Computed values

GGA-PBE gives a neutral H interstitial in HfSiSe (space group P4/nmm) (24-atom cell, from the pure elements) a formation energy of 0.95 eV.
GGA-PBE gives a neutral iodine vacancy in ordered Rb0.5K0.5Br0.5I0.5 (space group No. 123) (32-atom cell, chemical potentials of the pure elements) a formation energy of 3.62 eV.
PBE+D3(BJ) gives a neutral indium vacancy (site 3 of 3) in ordered In0.75Ga0.25Se (space group No. 156) (32-atom cell, chemical potentials of the pure elements) a formation energy of 2.54 eV.
LDA predicts that a neutral tin vacancy (site 3 of 3) in magnesium tin oxide MgSn3O4 (space group No. 11) (32-atom cell, chemical potentials of the pure elements) (remark: doubtful: it includes the strain energy of another functional's geometry) has a formation energy of 2.43 eV.
revPBE predicts that a neutral Ga-on-In antisite (site 3 of 5) in In5GaP6 (space group P3m1) (36-atom cell, from the pure elements) (remark: doubtful: it includes the strain energy of another functional's geometry) has a formation energy of -0.37 eV.
GGA-PBE predicts that a neutral In vacancy in InAlPSb (space group R3m) (28-atom cell, from the pure elements) has a formation energy of 3.55 eV.
LDA predicts that a neutral nitrogen vacancy (site 1 of 2) in β-Si3N4 (28-atom simulation cell, Si-rich chemical potentials) (remark: doubtful: it includes the strain energy of another functional's geometry) has a formation energy of 3.56 eV.
GGA-PBE gives a neutral S vacancy (site 3 of 3) in La3AgGeS7 (space group P63) (24-atom cell, from the pure elements) a formation energy of 1.57 eV.